DFT results

r²SCAN+SOC predicts that BiAl₂BO₆ in C2/c has a r2SCAN+SOC band gap of 3.39 eV. r²SCAN+U predicts that FeAlTiO₅ in Cmc2₁ has an electron band mass of 6.40 m₀. r2SCAN meta-GGA predicts that the 121Sb Mössbauer spectrum of Ba2DySbO6 in Fm-3m has a Sb isomer shift δ (vs. InSb) of 8.40 mm/s and a signed quadrupole coupling constant (QCC) of Sb of 0.00 mm/s. r2SCAN meta-GGA predicts that Ba₂SrSbO₆ in R3̄ has a first-neighbor distance r(Sb–O) of 1.99 Å, a first-neighbor distance r(Sr–O) of 2.42 Å and a first-neighbor distance r(Ba–O) of 2.73 Å. r²SCAN+rVV10 predicts that LiAg₂Br₃ in Cc has a ΔE_hull of 56 meV per atom, an atomization energy per atom of 2.88 eV/atom and a mass density of 4.64 g/cm³. r2SCAN meta-GGA predicts that ScMg₂Pd₉ in P4/mmm has a reflectance dip wavelength of 680 nm and a reflectance R(λ_dip) of 49 %. r2SCAN meta-GGA gives VMnFeSi in F-43m a first-neighbor distance r(Mn–Si) of 2.42 Å, a first-neighbor distance r(V–Fe) of 2.42 Å and a first-neighbor distance r(V–Mn) of 2.42 Å. r2SCAN meta-GGA gives MgTiPd in P4/nmm a product of resistivity and electron mean free path along the least favourable axis of 17.7 ×10⁻¹⁶ Ω m².